According to B3LYP-D4/C-PCM with 12 explicit outer waters, Ni(C7H6N2)(H2O)5²⁺ (aq) (octahedral, triplet, ligand bound by 1 ring N, protonated at ring N; ligand, in any protonation state: benzimidazole) has an average Ni–N bond distance to the ligand ring of 2.061 angstrom, a mean Ni–O(water) bond distance of 2.120 angstrom, a number of hydrogen bonds donated to outer-sphere water molecules of 10 and a number of H-bonds accepted from outer-shell waters of 5.